Crystal  Space group  System  Method  Remark  Result
Hf$_2$WTi$_2$C$_5$  R3m  B incorporated on the C sublattice (B$_{C}$) (site 1 of 5), doped with 6.67% boron  PBEsol  -  lattice constant a 3.141 Å; lattice constant c 38.40 Å; mean distance from the doped site to its 6 nearest neighbours 2.269 Å; change in volume per atom 0.648 %
MoAlGe  P3212  Ga substituting for Ge, 1 in 9  revTPSS  doubtful: it includes the strain energy of another functional's geometry  substitution energy 0.4 eV
MgFeF$_4$  Cmmm  (100) surface plane, 10.0-Å-thick slab  PBEsol  -  largest spin moment on one atom 3.454 μB
CoAgCu$_2$  P$\bar{6}$m2  (11$\bar{2}$0) surface plane, 5.2-Å-thick slab  PBEsol  doubtful  spin polarisation near the Fermi level -45.67 %